Computed values

[DFT (r2SCAN)] Hf2Rh5AlB2 (#127): mean Bader basin volume (Hf) = 12.2 Å³, mean Bader basin volume (Rh) = 17.4 Å³, mean Bader basin volume (Al) = 6.4 Å³, mean Bader basin volume (B) = 7.7 Å³
[r2SCAN+U] WP4O12 (#15): mean Bader basin volume (W) = 11.4 Å³, mean Bader basin volume (P) = 2.9 Å³, mean Bader basin volume (O) = 16.1 Å³
[DFT (r2SCAN)] PrErS3 (#11): mean Bader basin volume (Pr) = 19.3 Å³, mean Bader basin volume (Er) = 14.8 Å³, mean Bader basin volume (S) = 27.3 Å³
[DFT (r2SCAN)] CaZr2Zn9 (#166): mean Bader basin volume (Ca) = 13.7 Å³, mean Bader basin volume (Zr) = 17.1 Å³, mean Bader basin volume (Zn) = 16.9 Å³